First-principles data

## otherwise clean Si(001)-2×1, strained by −1.5% in its plane, reaction SiH2Cl* → SiHCl* + H* (decomposition of an adsorbed fragment; the group's H moves to a surface Si atom that is three or more bonds from its site, and its Si atom bonds to a surface Si atom that is two bonds from its site) at the two atoms of one dimer (Si-SiH2Cl and Si-Cl), 2.29 nm² cell
transition-state theory on r2SCAN+rVV10 results
remark: this method missed its lab check on barriers; a lower path may exist
log10 of the rate coefficient for crossing the barrier, in s⁻¹, at 400 °C: 0.9
log10 of the rate coefficient for crossing the barrier, in s⁻¹, at 600 °C: 3.5
log10 of the rate coefficient for crossing the barrier, in s⁻¹, at 800 °C: 5.2
log10 of the rate coefficient for crossing the barrier, in s⁻¹, at 1000 °C: 6.3